* Au2YLa [P4/mmm, tetragonal]: r²SCAN ⟨V_Bader⟩(La) 23.0 Å3, ⟨V_Bader⟩(Y) 15.3 Å3, ⟨V_Bader⟩(Au) 30.4 Å3
* Ag7Pd2Sr3 [R-3m, rhombohedral]: r²SCAN ⟨V_Bader⟩(Sr) 19.9 Å3, ⟨V_Bader⟩(Pd) 21.3 Å3, ⟨V_Bader⟩(Ag) 22.9 Å3
* Lu2GeO5 [Pnma, orthorhombic]: r²SCAN ⟨V_Bader⟩(Lu) 11.8 Å3, ⟨V_Bader⟩(Ge) 7.2 Å3, ⟨V_Bader⟩(O) 13.8 Å3
* CsAuNH3 [C2/c, monoclinic]: r²SCAN ⟨V_Bader⟩(Cs) 36.9 Å3, ⟨V_Bader⟩(Au) 39.1 Å3, ⟨V_Bader⟩(N) 18.9 Å3, ⟨V_Bader⟩(H) 4.2 Å3
* Re3Na2S6 [C2/c, monoclinic]: r²SCAN ⟨V_Bader⟩(Na) 10.3 Å3, ⟨V_Bader⟩(Re) 13.3 Å3, ⟨V_Bader⟩(S) 26.9 Å3
* Ba(BrO3)2·H2O [C2/c]: r²SCAN ⟨V_Bader⟩(Ba) 23.6 Å3, ⟨V_Bader⟩(H) 1.9 Å3, ⟨V_Bader⟩(Br) 15.0 Å3, ⟨V_Bader⟩(O) 16.2 Å3
* Y3SiS2 [Immm, orthorhombic]: r²SCAN ⟨V_Bader⟩(Y) 15.5 Å3, ⟨V_Bader⟩(Si) 32.9 Å3, ⟨V_Bader⟩(S) 28.1 Å3
* TlCu2Br2Cl [Cmcm]: r2SCAN+rVV10 ⟨V_Bader⟩(Tl) 31.6 Å3, ⟨V_Bader⟩(Cu) 13.9 Å3, ⟨V_Bader⟩(Br) 33.0 Å3, ⟨V_Bader⟩(Cl) 24.0 Å3
* Sr4SbSe2 [Cmcm, orthorhombic]: r2SCAN+rVV10 ⟨V_Bader⟩(Sr) 22.4 Å3, ⟨V_Bader⟩(Sb) 61.1 Å3, ⟨V_Bader⟩(Se) 42.5 Å3
* potassium hypomanganate [I-42m, tetragonal]: r2SCAN+U ⟨V_Bader⟩(K) 20.7 Å3, ⟨V_Bader⟩(Mn) 7.9 Å3, ⟨V_Bader⟩(O) 19.0 Å3
* CaLaIrPd [F-43m]: r²SCAN ⟨V_Bader⟩(Ca) 12.9 Å3, ⟨V_Bader⟩(La) 20.6 Å3, ⟨V_Bader⟩(Ir) 30.0 Å3, ⟨V_Bader⟩(Pd) 24.8 Å3
* Rb2NaGaO3 [C2/m]: r²SCAN ⟨V_Bader⟩(Rb) 24.1 Å3, ⟨V_Bader⟩(Na) 9.0 Å3, ⟨V_Bader⟩(Ga) 9.3 Å3, ⟨V_Bader⟩(O) 18.4 Å3